Computed values

bare Ru(0001), H2 adsorbed on a full inhibitor layer of (diethylamino)trimethylsilane (bound by SiMe3(NEt2) → SiC7H18N* + ½ H2; 1.9 per nm²), 1.57 nm² cell, gas at 10 Pa by transition-state theory on optB88-vdW//r2SCAN+rVV10 (remark: r2SCAN+rVV10 missed its lab check on layers' densities and losses; includes a rearrangement of the surface; the adsorbed molecule has a nearly broken bond) → log₁₀ of the equilibrium fractional surface coverage of the undissociated molecule at 250 °C, reactions excluded -10.1
amorphous SiO2 with 4.1 OH/nm², dicarbonyl(cyclopentadienyl)cobalt adsorbed on a full inhibitor layer of (dimethylamino)trimethylsilane (bound by SiMe3(NMe2) + H* → SiC3H9* + C2H7N; 2.8 per nm²), less one molecule per cell,, lateral cell area 1.45 nm², under 10 Pa of gas by transition-state theory on r2SCAN+rVV10 (remark: not checked against measurements; one patch of a glass that a learned potential made; the slab has a lower form; with estimated vibrations) → log₁₀ of the equilibrium fractional surface coverage of the undissociated molecule at 250 °C, reactions excluded -7.9
W(110), with half a layer of O in threefold hollows (2×1), MoCl5 adsorbed on a full inhibitor layer of butanethiol (bound by BuSH → C4H9S* + ½ H2; 5.3 per nm²), 1.70 nm² cell, gas at 10 Pa by transition-state theory on r2SCAN+rVV10 (remark: not checked against measurements; each molecule is taken to wait as the bound ion; the adsorbed precursor is ionized, so this holds only at about one per cell; with estimated vibrations) → log₁₀ of the equilibrium fractional surface coverage of the undissociated molecule at 400 °C, reactions excluded -2.7
bare TiN(100), Mo(CO)6 adsorbed on a full inhibitor layer of benzotriazole (bound by benzotriazole → C6H4N3* + ½ H2; 5.0 per nm²), less one molecule per cell,, 1.78 nm² cell, gas at 10 Pa by transition-state theory on rev-vdW-DF2//r2SCAN+rVV10 (remark: not checked against measurements; with estimated vibrations) → log₁₀ of the equilibrium fractional surface coverage of the undissociated molecule at 250 °C, reactions excluded -10.3
amorphous HfO2 (6.7 OH per nm²) that has undergone O-H* + MoO2Br2 → O-MoO2Br* + HBr, H2 adsorbed, lateral cell area 1.19 nm², under 10 Pa of gas by transition-state theory on r2SCAN+rVV10 (remark: not checked against measurements; one patch of a glass that a learned potential made) → log₁₀ of the equilibrium fractional surface coverage of the undissociated molecule at 250 °C, reactions excluded -7.5